DFT results

compound	space group	theory	volume [Å³ per atom]
NaSnF2I	#11	DFT-r2SCAN	23.1